trigonal Cs2NaVI6 (P-3m1) / optB88-vdW / density of states within about 0.4 eV of the Fermi level: 0.423 states/eV per atom / spin polarisation near the Fermi level: 95.63 % / largest spin moment on one atom: 1.949 μB